A Li dopant on a Ga site in monoclinic Ga2O3 (charge +1, spin 3/2, on the Ga site with 4 O at a mean 1.84 Å, about Cs symmetry, nucleus: Ga with 6 O at 1.93 to 2.06 Å, 2.03 Å from the atom with the most spin, mean of 2 alike) was studied in HSE06 (remark: the ground state is unsure), where its nuclear quadrupole coupling constant (NQCC) of gallium-69 equals 13.5 MHz, its asymmetry of the EFG tensor equals 0.66, its local spin population from Voronoi analysis equals -0.007 electrons, its s-orbital spin population in the atom's PAW sphere equals -0.004 electrons and its local p-channel spin population (PAW-sphere projection) equals -0.007 electrons.
An In–Mn defect pair (In_Ga–Mn_Ga) in wurtzite GaN in P63mc (charge 0, spin 2, about Cs symmetry, nucleus: Ga with 4 N at 1.94 Å, 3.26 Å from the atom with the most spin, mean of 2 alike) was studied in DD-PBE0 on HSE06 geometries, where its nuclear quadrupole coupling constant (NQCC) of gallium-69 equals 5.27 MHz and its local spin population from Voronoi analysis equals 0.008 electrons.